Calculated properties

At the PBEsol level, Co2NiAg (space group P3m1) (uniaxial strain ε = +0.5% along [0001]) shows a mean lateral strain ε_lat of -0.108 %.